DFT results

At the r²SCAN with the RPA's correction level, a neutral platinum vacancy (VPt) in tetragonal PtCdSi (platinum cadmium silicide) (space group P4/nmm) shows a platinum vacancy energy E_vac with the random-phase approximation (RPA) correction of 2.63 eV.
According to r²SCAN with the RPA's correction, a neutral platinum vacancy (VPt) in tetragonal MgPt5Si (magnesium platinum silicide) (space group P4/mmm) has a platinum vacancy energy E_vac with the random-phase approximation (RPA) correction of 1.44 eV.
At the r²SCAN with the RPA's correction level, a neutral Pt vacancy in L12 ZrPt3 (space group Pm-3m) shows a platinum vacancy energy E_vac with the random-phase approximation (RPA) correction of 2.53 eV.